ωB97X-D3(BJ) predicts that the reactant complex of the gas-phase oxidative addition Rh(acac)(CO) + HBr → RhH(acac)Br(CO) (singlet; acac: acetylacetonate) has a bromine–hydrogen distance for the bond that the reaction cleaves of 1.43 Å, a Mayer bond order of the Br–H bond broken in the reaction of 0.93, a separation of the rhodium and bromine atoms between which the reaction forms a bond of 2.48 Å, a Rh-Br MBO (bond formed on reaction) of 0.50, a separation of the rhodium and hydrogen atoms between which the reaction forms a bond of 2.86 Å and a Rh-H MBO (bond formed on reaction) of 0.00.
ωB97X-D3(BJ) gives the reactant complex of the gas-phase oxidative addition Ru(cymene) + HBr → RuH(cymene)Br (triplet; cymene: p-cymene) a bromine–hydrogen distance for the bond that the reaction cleaves of 1.43 Å, a Mayer bond order of the Br–H bond broken in the reaction of 0.93, a separation of the ruthenium and bromine atoms between which the reaction forms a bond of 2.54 Å, a Ru-Br MBO (bond formed on reaction) of 0.44, a separation of the ruthenium and hydrogen atoms between which the reaction forms a bond of 3.30 Å and a Ru-H MBO (bond formed on reaction) of 0.00.
ωB97X-D3(BJ) gives the transition state of the gas-phase oxidative addition WCp2 + HBr → WHCp2Br (on the singlet potential energy surface) a d(Br–H) of the breaking bond of 1.44 Å, a Br–H Mayer BO (bond being broken) of 0.89, a W-Br distance (forming bond) of 2.68 Å, a MBO(W···Br) for the bond being formed of 0.46, a W-H distance (forming bond) of 2.76 Å and a MBO(W···H) for the bond being formed of 0.06.